AgAuSn in #107; DFT (PBEsol); lowest optical phonon at the zone centre (negative if imaginary) 80.67 cm⁻¹